Simulation summary

Calculations on a surface Ti atom (bonded to 8 Si, and to I of the adsorbate; level with the adsorbate-free surface's top heavy atom; one of 2 alike) beside intact adsorbed TiI4 on bare C54-TiSi2(001) (coverage 0.64 per nm²) with r2SCAN+rVV10 (remark: the thin slab distorts; the surface is metastable, as it has a lower form; partly dissociated, with a bond stretched by over 18%) yield a min. Ti-Si bond distance of 2.59 angstrom, a longest Ti–Si bond length of 2.85 angstrom and a surface–adsorbate Ti–I bond length of 2.90 angstrom.